Formula	Symmetry	Case	Theory	Remark	Result
B2 FeTi	-	-	PET-OMat-S (machine-learned potential)	without LO-TO splitting	highest zone-center phonon 235 cm⁻¹
tetragonal TiGeO4	P-42_1m, no. 113	-	DFT (PBE)	-	density 4.988 g/cm³; mean distance to the nearest neighbour 1.923 Å; lattice constant a 4.551 Å; lattice constant c 5.931 Å; mean distance from the Ti site to its 6 nearest neighbours 1.972 Å
orthorhombic Si2GeO6	C222, no. 21	+1% biaxial strain parallel to (010)	PET-MAD-S 1.6 (machine-learned potential)	-	volume 15 Å³ per atom
ZrHf3O8	Cm	-	DFT (LDA)	-	electron effective mass 0.62 electron masses
monoclinic Co3Pt2	C2/m, no. 12	-	MACE-MPA-0 (machine-learned potential)	without LO-TO splitting	highest zone-center phonon 210 cm⁻¹
L12 NiAu3	-	-	PET-OMat-S (machine-learned potential)	-	longitudinal speed of sound in a polycrystal 3.290 km/s; transverse speed of sound in a polycrystal 1.226 km/s; elastic Debye temperature 163.9 K
AlBAs2	C2/m	-	vdW-DF-C09	-	density of states within about 0.4 eV of the Fermi level 0.099 states/eV per atom
hexagonal SnMo2ReS8	P-6m2, no. 187	-	DFT (PBEsol)	-	density of states within about 0.4 eV of the Fermi level 0.281 states/eV per atom; spin polarisation near the Fermi level 7.44 %; largest spin moment on one atom 0.275 μB